First-principles data

At the r²SCAN+rVV10 level, the reaction Ca-O + H2 → Ca-H + H-O of one molecule with one Ca-O bond in a-CaMgSi<sub>2</sub>O<sub>6</sub> (at one 2.31 Å bond picked for a low transition state, with the attacked Ca bonded to 6 O, and the leaving O to 1 Si and 2 Ca at angles of 108° and 132° to the bond, at the transition state) (remark: a learned potential made the glass; other bonds change too; the attacked bond doesn't fully break) shows a net Bader charge of the calcium atom under attack of 1.64 e, a QTAIM charge of the leaving O atom of -1.53 e, a Bader effective charge of the attacking H atom from the molecule of -0.73 e and a Bader charge on the transferred H atom of 0.67 e.